First-principles data

| Compound | Space group | System | Functional | Remark | Result |
|---|---|---|---|---|---|
| PN$_{2}$F$_{5}$ | P1 | - | r²SCAN+D3(BJ) | doubtful | E$_{form}$ -2.10 eV atom⁻¹ |
| Sr$_{2}$CrNbO$_{6}$ | C2/m | pressure: 2 GPa | MACE-MPA-0 (machine-learned potential) | not the ground state | mean atomic volume 12.7 Å^3/atom |
| MoPdNi$_{2}$Ge$_{2}$ | P4mm | -1% axial strain in the [001] direction | GGA-PBEsol | - | near-Fermi-level density of states (DOS, window half-width ≈ 0.2 eV) 0.834 states/eV per atom; E$_{strained}$ − E$_{unstrained}$ 0.763 meV/atom; uniaxial stress (+ tensile, − compressive) -1.824 GPa |
| CaZnGe | P4/nmm | at the lattice parameters of CaZnSn | r²SCAN | - | near-Fermi-level density of states (DOS, window half-width ≈ 0.2 eV) 0.143 states/eV per atom; bulk resistivity × MFP, directional mean 73.24 10⁻¹⁶ Ω m²; in-plane ρλ product 51.44 10⁻¹⁶ Ω m² |
| Ga$_{3}$PAsSb | Cm | - | HSE | - | calculated band gap 1.18 eV |
| Sc$_{2}$AlN$_{3}$ | Pmmm | - | GGA-PBEsol | doubtful: the gap is so narrow that the bands may be inverted | m$_{e}$* 0.17 m_0 |
| PdNiAuIn | Pmmm | - | r²SCAN | - | E$_{form}$ -0.26 eV atom⁻¹ |
| MgSc$_{2}$SnN$_{4}$ | I$\bar{4}$2m | - | GGA-PBEsol | without LO-TO splitting | ω$_{max}$(Γ) 628 1/cm |
| Ga$_{3}$AlP$_{3}$As | Amm2 | - | HSE | - | calculated minimum direct band gap 2.149 eV |
| ordered AlP$_{0.5}$As$_{0.5}$ | P3m1 | - | vdW-DF3-opt1 | - | mean atomic volume 21.8 Å^3/atom |
| MgZr$_{2}$Ti | P4/mmm | - | optB88-vdW | - | E$_{form}$ 0.00 eV atom⁻¹ |
| ZnGa$_{2}$SiAs$_{4}$ | I$\bar{4}$2m | +2% equibiaxial strain in (100), other strain components zero | r²SCAN | - | E$_{strained}$ − E$_{unstrained}$ 9.027 meV/atom; mean in-plane stress (negative in compression) 3.128 GPa |
| KTl2InBr4 | P2/m | -0.8% biaxial strain in the (100) plane | GGA-PBEsol | - | E$_{strained}$ − E$_{unstrained}$ 0.226 meV/atom; mean in-plane stress (negative in compression) -0.129 GPa |
| TiSn$_{2}$C$_{3}$ | P6$_{3}$mc | - | GGA-PBEsol | - | incompressibility 145 GPa |
| SrAc$_{2}$S$_{2}$H$_{4}$ | I4/mmm | - | SOGGA | - | elastic stiffness coefficient c$_{13}$ 36.65 GPa; elastic stiffness coefficient c$_{33}$ 76.19 GPa; elastic stiffness coefficient c$_{44}$ 39.12 GPa; Voigt-Reuss-Hill Poisson ratio ν$_{VRH}$ 0.234; aggregate compressional wave velocity V$_{P}$ 4.343 km s⁻¹; aggregate shear-wave velocity V$_{S}$ 2.560 km s⁻¹ |
| Mn$_{3}$CoSn$_{8}$ | P422 | - | BEEF-vdW | - | near-Fermi-level density of states (DOS, window half-width ≈ 0.4 eV) 0.699 states/eV per atom; spin polarization P close to the Fermi level -13.96 %; maximum site-projected spin moment 3.344 μB |
| CdZn4S2Te3 | R3m | +1.6% biaxial strain in the (10-10) plane | r²SCAN | - | E$_{strained}$ − E$_{unstrained}$ 4.024 meV/atom; mean in-plane stress (negative in compression) 1.526 GPa |
| K$_{2}$NaH$_{3}$F$_{6}$ | C2/m | - | r²SCAN | - | average distance from K to its 6 nearest neighbors 2.645 angstrom; average distance from Na to its 6 nearest neighbors 2.313 angstrom |
| AgHg$_{2}$InSe$_{4}$ | I$\bar{4}$2m | - | HSE | - | calculated band gap 0.35 eV |
| TiAl3-type Pd3In | I4/mmm | -1% biaxial strain in the (110) plane | r²SCAN+SOC | - | near-Fermi-level density of states (DOS, window half-width ≈ 0.2 eV) 0.368 states/eV per atom; average v$_{F}$ 7.123 10⁵ m/s; E$_{strained}$ − E$_{unstrained}$ 2.017 meV/atom; mean in-plane stress (negative in compression) -1.999 GPa |
| SnSi$_{2}$O$_{6}$ | Ima2 | - | GGA-PBEsol | - | E$_{form}$ -2.33 eV atom⁻¹ |
| SrLaYF$_{8}$ | C2 | - | vdW-DF-cx | - | E$_{form}$ -4.29 eV atom⁻¹ |
| ZrNiAuAl | P$\bar{6}$m2 | - | LDA | - | near-Fermi-level density of states (DOS, window half-width ≈ 0.2 eV) 0.494 states/eV per atom |
| Sc2GaN3 | P-3m1 | +1% biaxial strain in the (0001) plane | r²SCAN | - | mean atomic volume 10.9 Å^3/atom |